intermetallic AuAgCu2 (Pmmm, #47)
functional: PET-OMat-S (machine-learned potential)
remark: without LO-TO splitting
highest zone-center phonon frequency: 192 cm-1

intermetallic Mg3Ga (R-3m, #166)
functional: PET-OMAD-S (machine-learned potential)
remark: without LO-TO splitting
highest zone-center phonon frequency: 323 cm-1

potassium strontium zinc sulfide (K2SrZn2S4) (C2/m, #12)
functional: PBEsol
remark: without LO-TO splitting
highest zone-center phonon frequency: 324 cm-1

Ti2VFe (P4/mmm)
functional: PBEsol
remark: without LO-TO splitting
highest zone-center phonon frequency: 309 cm-1

Y2NiP (Amm2)
functional: WC
remark: without LO-TO splitting
highest zone-center phonon frequency: 286 cm-1

intermetallic Co2Pd3Ni2 (R3m, #160)
functional: SevenNet-l3i5 (machine-learned potential)
remark: without LO-TO splitting
highest zone-center phonon frequency: 338 cm-1

intermetallic La4YGa5 (P4/mmm, #123)
functional: PBEsol
remark: without LO-TO splitting
highest zone-center phonon frequency: 154 cm-1

Pb5SnS4Se2 (P-3m1, #164)
functional: PBEsol
remark: without LO-TO splitting
highest zone-center phonon frequency: 226 cm-1

GaGe2Bi (I-42d, #122)
functional: PBEsol
remark: without LO-TO splitting
highest zone-center phonon frequency: 261 cm-1

barium palladium tin antimonide (BaPd2SnSb) (P21/m, #11)
functional: PBEsol
remark: without LO-TO splitting
highest zone-center phonon frequency: 177 cm-1

intermetallic Sc2TiRh3 (P4/mmm, #123)
functional: MACE-MPA-0 (machine-learned potential)
remark: without LO-TO splitting
highest zone-center phonon frequency: 247 cm-1

intermetallic Fe2NiGa (I4/mmm, #139)
functional: PBEsol
remark: without LO-TO splitting
highest zone-center phonon frequency: 302 cm-1

titanium molybdenum carbide (Ti5MoC6) (C2/m, #12)
functional: PET-OMat-S (machine-learned potential)
remark: without LO-TO splitting
highest zone-center phonon frequency: 712 cm-1

Hf4C2AsTe (P-6m2, #187)
functional: PBEsol
remark: without LO-TO splitting
highest zone-center phonon frequency: 550 cm-1

SrMnZrN3 (P21/m)
functional: r2SCAN
remark: doubtful; without LO-TO splitting
highest zone-center phonon frequency: 672 cm-1

Ti4FeNi (Cmmm)
functional: PET-OMat-S (machine-learned potential)
remark: without LO-TO splitting
highest zone-center phonon frequency: 320 cm-1

lithium thallium chloride (LiTlCl4) (C2/m, #12)
functional: MACE-MPA-0+D3(BJ) (machine-learned potential)
remark: without LO-TO splitting
highest zone-center phonon frequency: 300 cm-1

Mg4Rh5Zn (P4/mmm)
functional: PET-OMAD-S (machine-learned potential)
remark: without LO-TO splitting
highest zone-center phonon frequency: 326 cm-1

titanium manganese oxide (TiMnO4) (P2/c, #13)
functional: SevenNet-0 (machine-learned potential)
remark: not the ground state; without LO-TO splitting
highest zone-center phonon frequency: 638 cm-1

InGa3P3Sb (P3m1, #156)
functional: PBEsol
remark: without LO-TO splitting
highest zone-center phonon frequency: 362 cm-1

cesium silver cadmium telluride (CsAgCdTe2) (I-4m2, #119)
functional: PBEsol
remark: without LO-TO splitting
highest zone-center phonon frequency: 142 cm-1

platinum aluminum silicide (PtAl4Si) (R-3m, #166)
functional: PBEsol
remark: without LO-TO splitting
highest zone-center phonon frequency: 318 cm-1

vanadium tungsten silicide (VW2Si6) (C222, #21)
functional: PET-OMAD-S (machine-learned potential)
remark: without LO-TO splitting
highest zone-center phonon frequency: 433 cm-1

magnesium copper indium telluride (MgCuInTe3) (Cm, #8)
functional: PET-OMat-S (machine-learned potential)
remark: without LO-TO splitting
highest zone-center phonon frequency: 248 cm-1

LaBiO2Se (P21/m, #11)
functional: PBEsol
remark: without LO-TO splitting
highest zone-center phonon frequency: 437 cm-1

Pt3Sn4 (C2/m)
functional: PBEsol
remark: without LO-TO splitting
highest zone-center phonon frequency: 201 cm-1

silver indium titanium sulfide (AgInTiS3) (Cmcm, #63)
functional: PET-MAD-S 1.6 (machine-learned potential)
remark: without LO-TO splitting
highest zone-center phonon frequency: 371 cm-1

cesium zinc indium phosphide (CsZnInP2) (C2/m, #12)
functional: PBEsol
remark: without LO-TO splitting
highest zone-center phonon frequency: 336 cm-1

intermetallic Ag4Al7 (C2/m, #12)
functional: SevenNet-l3i5 (machine-learned potential)
remark: without LO-TO splitting
highest zone-center phonon frequency: 272 cm-1

Li2Cu2TiS4 (I-42m)
functional: MACE-MPA-0 (machine-learned potential)
remark: without LO-TO splitting
highest zone-center phonon frequency: 420 cm-1

chromium cobalt telluride (Cr3CoTe8) (C2/m, #12)
functional: rVV10
remark: without LO-TO splitting
highest zone-center phonon frequency: 221 cm-1

intermetallic YAu4Sn (P4/mmm, #123)
functional: PET-OMat-S (machine-learned potential)
remark: without LO-TO splitting
highest zone-center phonon frequency: 166 cm-1